DFT results

1. Zr3Lu4O12 in P-1: r2SCAN cell volume per atom 12.8 Å³ per atom
2. ScNi3Ge2 in P63/mmc: r2SCAN cell volume per atom 13.8 Å³ per atom
3. Pm15SbSe8O48 in P1: r2SCAN cell volume per atom 13.0 Å³ per atom
4. SmCu2Sn2 in P4/nmm: r2SCAN cell volume per atom 20.6 Å³ per atom